First-principles data

## Ba2CaAg2S4 (space group C2/m)
r2SCAN+rVV10 results
one-dimensional r.m.s. amplitude of vibration of silver atoms at 0 K: 0.049 Å
one-dimensional r.m.s. amplitude of vibration of barium atoms at 0 K: 0.039 Å
one-dimensional r.m.s. amplitude of vibration of calcium atoms at 0 K: 0.052 Å
one-dimensional r.m.s. amplitude of vibration of sulfur atoms at 0 K: 0.054 Å

## Ag2MgSnS4 (space group #82)
r²SCAN results
NLO coefficient d_powder: 10.4 pm/V
largest second-harmonic generation d coefficient for all-parallel polarisations: 14.3 pm/V
Miller's delta: 0.090 pm/V